Calculated properties

| formula | symmetry | system | theory | remark | result |
|---|---|---|---|---|---|
| the reaction CH2C(O)O* + O* → CHC(O)O* + OH* on Ru(10-11) | - | - | r2SCAN+rVV10//rev-vdW-DF2 | the same calculation in rev-vdW-DF2 missed its lab check | E_a relative to separately adsorbed reactants 1.77 eV |
| aqueous conversion of [In(HO2)(OH)(H2O)4]⁺ (octahedral, singlet, ligand bound by 1 O, protonated at O) to [In(H2O2)(OH)2(H2O)3]⁺ (octahedral, singlet, ligand bound by 1 OH, protonated at O and coordinated O) | - | balanced by liquid water; ligand, in any protonation state: peroxide | LC-ωPBE-D3(BJ)/SMD//B3LYP-D4 with no outer waters | not checked against measurements | standard Gibbs energy difference (products − reactants) at 25 °C 8.2 kJ mol⁻¹ |
| Cl diffusion into the Si-terminated NiSi2(111) surface | - | Cl areal density 2.0 nm⁻², from the energetically preferred site in the top 2.58 Å to that 2.58–5.16 Å below the surface | RPBE + harmonic transition-state theory on rescaled rev-vdW-DF2 geometries and vibrations | not checked against measurements; a host atom moved far off its site; metastable, as a structure with a displaced host atom lies over 1 eV lower; a whole plane shifted sideways, so it may depend on the slab's size | lg(k/s⁻¹) at 200 °C 2.1; lg(k/s⁻¹) at 300 °C 4.0; lg(k/s⁻¹) at 400 °C 5.3 |
| α-quartz SiO2 | P3_221, #154 | P atom occupying an O lattice site, total magnetization (μB): 0 for q = +5, 1 for q = +4 | HSE06 hybrid DFT | it has rearranged away from the named sites; an unsure charge correction | mass-weighted lattice relaxation ΔQ between the +5 and +4 charge states 5.71 amu^½ Å; largest shift in atomic position between the relaxed +5 and +4 charge states 0.63 angstrom |
| amorphous Ga2O3 | - | Ga atom (bonded to 4 O at 1.82 to 2.00 Å), non-defective cell, melt-quench realization 4 | LAK on r2SCAN geometries | such values missed their lab check; a learned potential made the glass | ⁷¹Ga C_Q 26.1 MHz |
| β-ZrF4(100) surface | - | reaction Zr* + 4 F* + 3 CH4(g) → Zr vacancy + ZrF(CH3)3(g) + 3 HF(g) at a top Zr atom (originally bonded to 6 F), surface unit cell of 1.54 nm² | HSE06-D3(BJ)//r2SCAN+rVV10 | r2SCAN+rVV10 missed its lab check on which materials etch | ΔE_rxn per atom removed (overall reaction) 10.16 eV |
| the reaction 4 Zn(C2H5)2(g) + MoBr4(g) → Mo(s) + 4 Zn(C2H5)Br(g) + 4 C2H4(g) + 2 H2(g) | - | - | r2SCAN+rVV10//rev-vdW-DF2 | this method missed its lab check, putting depositions too far uphill | ZPE-uncorrected reaction energy (electronic energies only) 0.37 eV; reaction free energy at 200 °C with each gas at 1 bar -3.34 eV; reaction free energy at 300 °C with each gas at 1 bar -4.00 eV; reaction free energy at 400 °C with each gas at 1 bar -4.65 eV |
| bare Ta(110) slab | - | reaction MoOCl4 → MoOCl3* + Cl*, A = 1.23 nm², P = 10 Pa | transition-state theory on rev-vdW-DF2//r2SCAN+rVV10 | this method missed its lab check on sticking probabilities; a lower, reacted state exists; an upper limit; no saddle was found; other bonds change too | log10 of the site-normalized net reaction rate in s⁻¹ at 150 °C, with competing channels neglected 4.2; log10 of the site-normalized net reaction rate in s⁻¹ at 250 °C, with competing channels neglected 4.2; log10 of the site-normalized net reaction rate in s⁻¹ at 350 °C, with competing channels neglected 4.1; log10 of the site-normalized net reaction rate in s⁻¹ at 450 °C, with competing channels neglected 4.1 |
| Tl dissolved interstitially in low-k organosilicate glass (SiCOH) with two CH3 groups for every three Si | - | total cell charge +1, mean over cells of the lowest-energy site | r2SCAN meta-GGA | this method missed its lab check; the glass is a bond-switching model | nearest-neighbour distance from Tl 2.76 angstrom |
| elementary step Al(CH3)2BrCl* → Al(CH3)2Br* + Cl* on the Al-terminated (110) surface of γ-TiAl | - | - | rev-vdW-DF2 | this method puts whole depositions too far uphill | reaction energy for separately adsorbed reactants and products -0.03 eV |
| SiOₓ (amorphous, x = 1.5, cell formula Si44O66) | - | reaction Si-O + HF → Si-F + H-O of one molecule with one Si-O bond, for cleavage of one representative 1.63 Å bond between the attacked Si, bound to 3 O and 1 Si, and the leaving O, bridging 2 Si at 137° | r2SCAN+rVV10 | this method missed its lab check on reaction energies; the glass is a bond-switching model | G(products) − G(reactants) at 25 °C with each gas at 1 bar 0.84 eV; G(products) − G(reactants) at 400 °C with each gas at 1 bar 1.40 eV; G(products) − G(reactants) at 900 °C with each gas at 1 bar 2.13 eV |
| a-Ga-Zn-O (cation ratio Ga:Zn = 5:1) | - | O atom (neighbours Ga at 1.83 Å (which has 3 O), Zn at 1.91 Å (5 O), Zn at 1.97 Å (4 O); 3.34 Å from the defect) at an O vacancy (charge +1; the missing O was bonded to 3 Ga; nearest metals Ga at 1.8 Å, Ga at 1.9 Å, Ga at 2.5 Å, Zn at 3.1 Å and Ga at 3.4 Å) | r2SCAN meta-GGA | not checked against measurements; a learned potential made the glass; this form is never the stable one in HSE06 | ¹⁷O Fermi contact term -45.4 MHz; smallest-magnitude principal value of the ¹⁷O hyperfine tensor -33.6 MHz; ¹⁷O HFC tensor principal value of intermediate magnitude -33.8 MHz; oxygen-17 principal hyperfine parameter A of largest magnitude -68.8 MHz |